DFT results

Compound  Method  Reactant Cr-O distance to the leaving group [Å]  Total WMBO to the leaving ligand  Q_Bader(L), L = leaving ligand, reactant geometry [e]  Bond snapping energy (electronic, unrelaxed fragments) [kJ mol⁻¹]
gas-phase reaction Cr(OAc)3 → Cr(OAc)2 + OAc  PBE0-D3(BJ)  1.996  0.78  -0.63  452